compound, space group, functional, computed direct band gap [eV]
In2AgSe3I, No. 8, HSE, 1.36
BiBa2Cl, No. 166, HSE, 1.43
BiCa2Br, No. 166, HSE, 1.08
Sr2SbCl, No. 166, HSE, 1.61
vacancy-ordered double perovskite TiRb2Br6, -, HSE, 2.63
InYSe2, No. 166, r2SCAN+rVV10, 1.85